Computed values

Task: estimate the PBEsol result for ZnLaPO [R-3m].
Answer: volume 17.9 Å³ per atom

Q: What does LDA give for Al2InNP2 [Imm2]?
A: The hole mass (harmonic mean over directions) is 0.523 m_e.

Task: estimate the PET-OMAD-S+D3(BJ) (machine-learned potential) result for intermetallic LiMgZrAu [F-43m].
Answer: shear modulus (Hill average) 51.53 GPa, Young's modulus (Hill average) 132.1 GPa, elastic constant C11 140.4 GPa, elastic constant C12 80.77 GPa, elastic constant C44 74.34 GPa and Poisson's ratio (Hill average) 0.281

Q: What does SOGGA11 give for scheelite-type MoBaO4 [I4_1/a] (+2.4% [100] uniaxial strain, lateral dimensions fixed)?
A: The calculated smallest direct gap is 4.305 eV.
When unstrained MoBaO4 (scheelite, I41/a) is measured, the optical gap is 4.3 eV (powder, solid-state synthesis at 900 C, crystallite size 154 nm, UV-Vis absorption).

Task: estimate the OFR2 result for the cesium barium platinum oxide Cs2BaPtO4 [I-4m2].
Answer: density of states within about 0.2 eV of the Fermi level 1.331 states/eV per atom

Task: estimate the PBEsol result for the cesium magnesium cadmium arsenide CsMg2Cd2As3 [P4mm] (remark: without LO-TO splitting).
Answer: highest zone-center phonon frequency 294 cm⁻¹

Task: estimate the vdW-DF-C09 result for Cs2SnBrCl3I2 [Fmm2].
Answer: formation energy -1.74 eV per atom

Q: What does MACE-MPA-0 (machine-learned potential) give for the sodium bismuth oxide Na7BiO6 [R3]?
A: The lowest optical phonon at the zone centre (negative if imaginary) is 81.83 cm⁻¹.

Task: estimate the r2SCAN result for TaMo3 [Immm] (+1.5% shear strain between [010] and [001]).
Answer: density of states within about 0.2 eV of the Fermi level 0.440 states/eV per atom, mean Fermi velocity 7.584 10⁵ m/s, energy relative to the unstrained cell 1.704 meV/atom and shear stress 2.282 GPa

Q: What does r2SCAN give for CuAsTe [Pmn2_1]?
A: The density is 6.882 g/cm³, the mean distance to the nearest neighbour is 2.533 Å, the lattice constant a is 3.912 Å, the lattice constant b is 5.028 Å, the lattice constant c is 6.528 Å and the mean distance from the Cu site to its 6 nearest neighbours is 2.612 Å.

Q: What does PBEsol give for intermetallic TiMo7 [P4/mmm] (-2% biaxial strain parallel to (001))?
A: The density of states within about 0.2 eV of the Fermi level is 0.493 states/eV per atom, the energy relative to the unstrained cell is 20.40 meV/atom and the mean in-plane stress, positive in tension is -11.09 GPa.

Task: estimate the PBEsol result for intermetallic Ti6HfNb2In3 [Cmmm].
Answer: formation energy -0.15 eV per atom